DFT (PBEsol) predicts that ScVO4 (P2/c) has a formation energy from the elements of -2.9 eV/atom.

r2SCAN meta-GGA predicts that EuIn2Ir4Ge4 (001) (I-42m) (8.7 Å film) has an average DOS within approximately ±0.2 eV of the Fermi level of 0.640 states/eV per atom, a degree of spin polarisation around EF of 27.74 % and a maximum local spin moment of 6.830 μB.